First-principles data

lead hafnium titanium oxide Pb3HfTi2O9 in Cm | SevenNet-l3i5+D3(BJ) (machine-learned potential) | bulk modulus B0: 104 GPa